Calculated properties

| crystal | symmetry | method | result |
|---|---|---|---|
| ZrGeF$_6$ | No. 225 | r2SCAN | m$_e$* 2.10 m0 |
| Sr$_2$NiPd$_3$Sn$_4$ | No. 115 | r2SCAN | colour parameter L* 82; CIELAB a* 0.00; CIELAB b* 10; CIELAB chroma C* 10 |
| Pd$_2$Te$_3$ | No. 166 | r2SCAN+rVV10 | maximum ρλ over the transport axes 11.2 ×10⁻¹⁶ Ω m² |
| Cr3Se4 | P-3m1 | HSE06 | calculated energy gap for one spin direction 1.95 eV |
| Y$_2$NiRh$_2$Si$_3$ | No. 38 | r2SCAN | formation enthalpy -1.08 eV per atom |
| GdGaGe2O7 | P21/c | r2SCAN | formation enthalpy -2.36 eV per atom |
| C18H18N2 | P-1 | r2SCAN+rVV10 | stiffness matrix element C$_{11}$ 16.8 GPa; stiffness matrix element C$_{12}$ 12.5 GPa; stiffness matrix element C$_{13}$ 11.0 GPa; stiffness matrix element C$_{22}$ 18.4 GPa; stiffness matrix element C$_{23}$ 8.7 GPa; stiffness matrix element C$_{33}$ 16.4 GPa |
| defect chalcopyrite magnesium gallium selenide | - | r2SCAN+rVV10 | hole effective mass in the ab plane 1.2 m0; m*$_h$,∥c 1.1 m0 |